DFT results

clean Cu(111), reaction CoCp(CO)2 → Co(C5H5)(CO)* + CO* (CoCp(CO)2 = dicarbonyl(cyclopentadienyl)cobalt) at a full inhibitor layer of aniline (bound by aniline → C6H6N* + ½ H2; 5.4 per nm²), less one molecule per cell,, lateral cell area: 1.48 nm² / r2SCAN+rVV10 / d(Co–C) of the reacting pair at the TS: 2.92 angstrom / d(Co–Cu) of the reacting pair at the TS: 2.56 angstrom / d(C–Cu) of the reacting pair at the TS: 1.84 angstrom